Computed values

At the PBEsol level, In3Pd2 (space group C2/m) (pressure: 0.5 GPa) shows a cell length a of 5.547 Å, a b lattice parameter of 3.152 Å, a c-axis lattice parameter of 11.04 Å, a mass per unit volume of 9.712 g/cm3, an average nearest-neighbor distance ⟨dNN⟩ of 2.761 Å and an average Pd-site bond length (12 nearest neighbors) of 2.970 Å.
According to PBE+D3(BJ), BaGe2O6Sr (space group P4/mmm) has a volume per atom of 12 Å³/atom.
At the rev-vdW-DF2 level, TiWTe4 (space group P-6m2) (on the lattice of NbWTe4) shows an electronic density of states near the Fermi level (within about 0.2 eV) of 0.341 states/eV per atom.
According to PBEsol, Hf2PtNiSn2 (space group R3m) (+0.75% biaxial strain in the (0001) plane) has an ε⊥ (normal to the (0001) plane) of -0.543 %.
According to PBEsol, As2MgSn (space group Ima2) (at the lattice parameters of MgSnSb2) has an electronic density of states near the Fermi level (within about 0.2 eV) of 0.467 states/eV per atom.
At the PET-OMat-S (machine-learned potential) level, Cu2Li (space group P-3m1) shows a B0 of 85 GPa.
According to LDA, C3Pt2Si3Sn2 (space group R3m) has an electronic density of states near the Fermi level (within about 0.2 eV) of 0.210 states/eV per atom.
According to MACE-MPA-0 (machine-learned potential), PbRuO3 (space group Pm-3m) has a volume per atom of 13 Å³/atom.
According to PBEsol, Fe5Co3Pt2 (space group P4/mmm) (-1% biaxial strain in the (001) plane) has a magnetization M of 2.0 μB/atom.
At the LAK level, Nb3Ta3PtAl (space group R3) (+2.25% biaxial strain in the (0001) plane) shows a theoretical Eg of 0.0 eV.
At the PBE level, GeN8Si5 (space group Pm) (uniaxial [001] strain of -0.75%) shows a maximum first-shell bond length around germanium of 1.846 Å and an average transverse strain of 0.209 %.
According to SevenNet-0+D3(BJ) (machine-learned potential), Ga4TeSe3 (space group P3m1) (-0.5% uniaxial strain along [0001]) has a strain energy of 0.079 meV/atom and an axial stress under uniaxial loading (tensile positive) of -0.202 GPa.
According to PBE+D3(BJ), MgSn2ZnO4 (space group P4mm) has a direction-averaged hole mass mh (harmonic mean) of 0.684 m0.
At the PBEsol level, HfO4V (space group Pc) shows a mass per unit volume of 7.830 g/cm3, an average nearest-neighbor distance ⟨dNN⟩ of 1.897 Å, a cell length a of 4.885 Å, a b lattice parameter of 4.851 Å, a c-axis lattice parameter of 5.287 Å and a conventional-cell β of 96.50 deg.
At the PET-OMAD-S (machine-learned potential) level, hcp Cu (space group P63/mmc) (+2% biaxial strain in the (0001) plane) shows a lowest optical-branch frequency at the BZ center (negative for an imaginary mode) of 105.5 1/cm.
When Mo (Im-3m) is measured, the bulk modulus is 273 GPa (bcc, 298 K). According to r2SCAN, Mo (space group Im-3m) has a B0 of 273 GPa.
At the PBE level, Co3Mn2Ni3 (space group P-4m2) shows an electronic density of states near the Fermi level (within about 0.2 eV) of 1.392 states/eV per atom and a maximum local spin moment of 2.901 μB.
At the PBEsol level, HfO8TiV2 (space group Cmm2) (-2% equibiaxial strain in (010)) shows a volume per atom of 10 Å³/atom.
According to PBE, Cu2O3Sn (space group Cc) has an E_form of -0.8 eV per atom.
According to PET-OMat-S (machine-learned potential), CNZr3 (space group R3c) (+1.2% equibiaxial strain in (0001)) has a volume per atom of 15 Å³/atom.
At the PBEsol level, NbS8TaV2 (space group C2/m) shows an electronic density of states near the Fermi level (within about 0.4 eV) of 0.669 states/eV per atom.
At the r²SCAN+SOC level, NTa (space group P63/mmc) shows an electronic density of states near the Fermi level (within about 0.2 eV) of 0.143 states/eV per atom.
According to PET-OMAD-S+D3(BJ) (machine-learned potential), AsGa2P (space group P3m1) (at the lattice parameters of In2PAs) has a lowest optical-branch frequency at the BZ center (negative for an imaginary mode) of 70.86 1/cm.
According to PBE, GeHfNi (space group F-43m) (+2% equibiaxial strain in (001)) has a volume per atom of 17 Å³/atom.
Experimentally, unstrained O3W (P21/c) has an electron mass of 0.9 m_e (298 K, approximate value). According to r2SCAN, O3W (space group P-421m) (+2.4% equibiaxial strain in (001)) has a me* of 0.48 m0.
At the r2SCAN level, LiO4RbS (space group P63) (remark: doubtful: it includes the strain energy of another functional's geometry) shows an E_form of -2.1 eV per atom.
At the PBE level, B2FeNi (space group Amm2) (+1% equibiaxial strain in (001)) shows an electronic density of states near the Fermi level (within about 0.2 eV) of 0.431 states/eV per atom, an average electron speed at the Fermi level of 3.159 10⁵ m/s, a spin polarization around the Fermi energy of 9.20 % and a maximum local spin moment of 1.030 μB.
At the PBE level, HfN3W2 (space group P2/m) (pressure: 2.5 GPa) shows a volume per atom of 11 Å³/atom.
At the PBEsol level, L12 Pt3Y shows an electronic density of states near the Fermi level (within about 0.2 eV) of 0.684 states/eV per atom and an average electron speed at the Fermi level of 4.060 10⁵ m/s.
At the PBEsol level, Co4Ge4SrZr (space group C2/m) (+2.25% equibiaxial strain in (010)) shows an electronic density of states near the Fermi level (within about 0.2 eV) of 0.649 states/eV per atom, a strain energy of 9.799 meV/atom and an average of the two in-plane principal stresses (tension taken as positive) of 4.506 GPa.
At the PET-OMat-S (machine-learned potential) level, Pd3Ta (space group Pm-3m) (remark: without LO-TO splitting) shows a highest Γ-point phonon frequency of 191 1/cm.
According to PBEsol, CdO4SnZn (space group Pmma) has a theoretical Eg^dir of 0.569 eV.